[PBEsol] RuSi (ruthenium silicide) (Pm-3m, no. 221), randomly placed Si atoms on Ru sites, defect-to-lattice-site ratio 2.8:100, corresponding to 6% of the ruthenium positions: root mean square deviation (RMSD) of atomic positions from the lattice sites = 0.09 Å, largest principal strain against the perfect crystal at equal volume (in any cell, uncertain by up to 2 points) = 0.2 %